Computed values

## zinc-blende GaAs (space group F-43m), interstitial C, charge 0, spin 1, about Cs symmetry, nucleus: As with 1 C at 1.84 Å and 2 Ga at 2.41 Å, 1.84 Å from the atom with the most spin
DD-PBE0 on HSE06 geometries results
remark: the isotropic part lacks core polarization
isotropic ⁷⁵As hyperfine coupling a: -4.04 MHz
axial ⁷⁵As hyperfine coupling b (A∥ = a + 2b): 99.4 MHz

## 4H-SiC (space group P63mc), As on Si's site next to a vacancy of C, 4H polytype, charge +2, spin 1/2, on the hexagonal site of C and the hexagonal site of Si, about C3v symmetry, nucleus: As with 3 C at 1.95 Å, part of the defect and with the most spin
DFT-HSE06 results
remark: the isotropic part lacks core polarization; in a test radical the isotropic part was over 25% off the all-electron value
isotropic ⁷⁵As hyperfine coupling a: 1227 MHz
axial ⁷⁵As hyperfine coupling b (A∥ = a + 2b): 91.1 MHz

## diamond cubic silicon (space group Fd-3m), vacancy–As complex (V_Si–As_Si), charge 0, spin 1/2, about Cs symmetry, nucleus: As with 3 Si at 2.40 to 2.41 Å, part of the defect, 3.75 Å from the atom with the most spin
DFT-HSE06 results
remark: the isotropic part lacks core polarization; in a test radical the isotropic part was over 25% off the all-electron value
isotropic ⁷⁵As hyperfine coupling a: 51.9 MHz
axial ⁷⁵As hyperfine coupling b (A∥ = a + 2b): 1.42 MHz

## wurtzite zinc oxide (space group P6_3mc), substitutional As on the O site (As_O), charge 0, spin 1/2, about Cs symmetry, nucleus: As with 4 Zn at 2.33 to 2.35 Å, part of the defect and with the most spin
PBEsol on HSE06 geometries results
remark: the isotropic part lacks core polarization; in a test radical the isotropic part was over 25% off the all-electron value
isotropic ⁷⁵As hyperfine coupling a: -17.5 MHz
axial ⁷⁵As hyperfine coupling b (A∥ = a + 2b): 171 MHz

## diamond (carbon), substitutional As (As_C), charge 0, spin 1/2, about C3v symmetry, nucleus: As with 4 C at 1.77 to 1.79 Å, part of the defect and with the most spin
DD-PBE0 on HSE06 geometries results
remark: the cell is far too small for this state; the isotropic part lacks core polarization
isotropic ⁷⁵As hyperfine coupling a: 7.33 MHz
axial ⁷⁵As hyperfine coupling b (A∥ = a + 2b): 29.6 MHz

## monoclinic ZrO2 (space group P21/c), As on Zr's site, charge -2, spin 1/2, about C1 symmetry, nucleus: As with 2 O at 1.84 to 1.85 Å, part of the defect and with the most spin
DD-PBE0 on HSE06 geometries results
remark: this charge is never the stable one; the isotropic part lacks core polarization
isotropic ⁷⁵As hyperfine coupling a: -138 MHz
axial ⁷⁵As hyperfine coupling b (A∥ = a + 2b): 278 MHz

## alpha-quartz SiO2 (space group P3221), As on Si's site next to a vacancy of Si, charge 0, spin 1/2, about C1 symmetry, nucleus: As with 4 O at 1.60 to 1.73 Å, part of the defect, 3.85 Å from the atom with the most spin
r2SCAN on HSE06 geometries results
remark: the isotropic part lacks core polarization; in a test radical the isotropic part was over 25% off the all-electron value
isotropic ⁷⁵As hyperfine coupling a: -0.75 MHz
axial ⁷⁵As hyperfine coupling b (A∥ = a + 2b): 0.23 MHz

## baddeleyite-type hafnium oxide, substitutional As on the O site (As_O), charge +2, spin 1/2, on the O site with 3 Hf at a mean 2.08 Å, about C1 symmetry, nucleus: As with 1 O at 1.91 Å and 3 Hf at 2.56 to 2.83 Å, part of the defect and with the most spin
DFT-HSE06 results
remark: this charge is never the stable one; the isotropic part lacks core polarization; in a test radical the isotropic part was over 25% off the all-electron value
isotropic ⁷⁵As hyperfine coupling a: 188 MHz
axial ⁷⁵As hyperfine coupling b (A∥ = a + 2b): 213 MHz

## alpha-Al2O3 (space group R-3c), As on Al's site, charge -3, spin 1/2, about C1 symmetry, nucleus: As with 2 O at 1.99 to 2.01 Å, part of the defect and with the most spin
PBEsol on HSE06 geometries results
remark: this charge is never the stable one; the isotropic part lacks core polarization; in a test radical the isotropic part was over 25% off the all-electron value
isotropic ⁷⁵As hyperfine coupling a: -69.5 MHz
axial ⁷⁵As hyperfine coupling b (A∥ = a + 2b): 225 MHz